LDA+U predicts that CuClI (P-1) (P-1 order with 54% unlike pairs) has a mean density of states in a window of roughly ±0.4 eV centred on EF of 0.479 states/eV per atom.

DFT (r2SCAN) predicts that Ti2Se3Te (P-6m2, no. 187) has a mean density of states in a window of roughly ±0.4 eV centred on EF of 0.569 states/eV per atom.